Computed values

Fe₇W [Im-3m, No. 229] by EAM (force field) => incompressibility 205 GPa
ordered Ge₀.₅Si₂.₅N₄ [I-4, No. 82] by PBE => lowest zone-center optical phonon frequency (negative if imaginary) 219.7 cm^-1, mean high-frequency relative permittivity 4.879